First-principles data

zb-AlN:Mg,Sn with Mg on 16.7% and Sn on 16.7% of cation sites, stress-free, one quasi-random Al32Mg8Sn8N48 cell by r2SCAN+rVV10 (remark: not checked against measurements) => lattice constant a 4.507 angstrom
a-InGaZnO (In:Ga:Zn = 3:1:1), H atom (of a hydroxyl; nearest O at 0.975 and 2.01 Å; its O has In at 2.10 Å (which has 5 O), Zn at 2.24 Å (4 O), In at 2.28 Å (6 O)) at interstitial H (charge -1; as a hydroxyl; nearest metals Ga at 2.5 Å, In at 2.6 Å, In at 2.7 Å, Zn at 2.8 Å and In at 2.8 Å) by HSE06 on r2SCAN geometries (remark: such values missed their lab check, which had only other elements; a learned potential made the glass; it may ionize in a larger cell; metals trap two of the electrons, and in HSE06 such forms are almost never as stable as charge +1) => nuclear quadrupole coupling constant C_Q of ²H 0.263 MHz, η (EFG) 0.02
polar orthorhombic ZrO2 (space group 29) with cation-site La at 6.25% and compensating O vacancies on 1.56% of the O sublattice, clamped to the polar phase's (001) plane at +1% biaxial strain, in its own lowest orientation, one quasi-random Zr30La2O63 cell by DFT (PBEsol) (remark: not checked against measurements) => shortest axis of the pseudocubic unit cell 5.054 angstrom, second-longest pseudocubic lattice parameter 5.127 angstrom, longest cell edge in the pseudocubic setting 5.337 angstrom
gallium mononitride (GaN), pair made of iron incorporated on the gallium sublattice and zinc incorporated on the gallium sublattice (Fe_Ga–Zn_Ga), charge -1, spin 5/2, about Cs symmetry, nucleus: Ga with 4 N at 1.91 to 1.96 Å, 3.16 Å from the atom with the most spin, mean of 2 alike by hybrid DFT (HSE06) (remark: the isotropic part lacks core polarization) => ⁶⁹Ga A-tensor eigenvalue of least magnitude 6.99 MHz, ⁶⁹Ga A-tensor eigenvalue of intermediate magnitude 7.72 MHz, principal value of A(⁶⁹Ga) with the greatest magnitude 11.3 MHz